DFT results

cubic CoPb2SbO6 in Fm-3m by WC -> mean density of states in a window of roughly ±0.2 eV centred on E_F 0.558 states/eV per atom, spin polarization near the Fermi level -82.01 %, largest atomic spin magnetic moment 2.781 μB
Nb in Im-3m, +5.4% shear strain between [110] and [001] by DFT-HSE06 -> mean density of states in a window of roughly ±0.2 eV centred on E_F 1.255 states/eV per atom, average v_F 6.605 10⁵ m/s
Au, +2.4% uniaxial deformation along [110] by DFT-PBEsol -> mean density of states in a window of roughly ±0.2 eV centred on E_F 0.283 states/eV per atom, average v_F 13.45 10⁵ m/s
Ni3AlSi2 in P4/mmm, at 2.5 GPa by DFT-HSE06 -> mean density of states in a window of roughly ±0.2 eV centred on E_F 0.165 states/eV per atom
cubic TiCuBaH6 in F-43m, +1% uniaxial deformation along [111] by DFT (LDA) -> mean density of states in a window of roughly ±0.2 eV centred on E_F 0.769 states/eV per atom, spin polarization near the Fermi level 95.61 %, largest atomic spin magnetic moment 0.813 μB
beta-WB in Cmcm, -1.6% uniaxial strain along [010] by BEEF-vdW -> mean density of states in a window of roughly ±0.2 eV centred on E_F 0.399 states/eV per atom, average v_F 6.469 10⁵ m/s, strain energy per atom 3.050 meV/atom, uniaxial stress σ (positive in tension) -6.261 GPa
monoclinic ReMoTiSe6 in Cm, (010) biaxial strain, ε = -2.4% by rev-vdW-DF2 -> mean density of states in a window of roughly ±0.2 eV centred on E_F 0.270 states/eV per atom, strain energy per atom 8.955 meV/atom, mean in-plane stress σ_∥ (positive = tensile) -2.934 GPa
rhombohedral PbCd4Te5 in R-3m, at 4.5 GPa by DFT-r2SCAN (remark: doubtful) -> mean density of states in a window of roughly ±0.2 eV centred on E_F 0.200 states/eV per atom
orthorhombic HgAsP in I212121 by DFT-HSE06 -> mean density of states in a window of roughly ±0.2 eV centred on E_F 0.051 states/eV per atom
orthorhombic CoGdGe3 in Pmn21 by LDA+U -> mean density of states in a window of roughly ±0.2 eV centred on E_F 0.330 states/eV per atom, spin polarization near the Fermi level -10.17 %, largest atomic spin magnetic moment 6.910 μB
cubic InCr6Si in Pm-3, (001) biaxial strain, ε = +2% by DFT-r2SCAN -> mean density of states in a window of roughly ±0.2 eV centred on E_F 0.672 states/eV per atom, mean in-plane stress σ_∥ (positive = tensile) 6.339 GPa
hexagonal GaHf4GeSi2 in P-6m2 by DFT-r2SCAN -> mean density of states in a window of roughly ±0.2 eV centred on E_F 0.423 states/eV per atom, VRH shear modulus G 40.54 GPa, Young's modulus E in the Hill approximation 108.6 GPa, elastic modulus C11 127.1 GPa, elastic modulus C12 91.04 GPa, elastic modulus C13 105.7 GPa
hexagonal RuHfSi in P-62m by DFT-PBEsol -> mean density of states in a window of roughly ±0.2 eV centred on E_F 0.425 states/eV per atom
TiCu2Ga5 in I4/mmm, -1% biaxial strain in the (001) plane by DFT-PBEsol -> mean density of states in a window of roughly ±0.2 eV centred on E_F 0.284 states/eV per atom, strain energy per atom 1.393 meV/atom, mean in-plane stress σ_∥ (positive = tensile) -1.630 GPa
A15 V3Pt in Pm-3n, -2% uniaxial strain along [111] by DFT-r2SCAN -> mean density of states in a window of roughly ±0.2 eV centred on E_F 1.351 states/eV per atom, strain energy per atom 4.085 meV/atom, uniaxial stress σ (positive in tension) -4.884 GPa
tetragonal CdCu2Sr2O2Se2 in I4/mmm, lattice fixed to that of Sr2Cu2ZnO2Se2 by GAM -> mean density of states in a window of roughly ±0.2 eV centred on E_F 0.019 states/eV per atom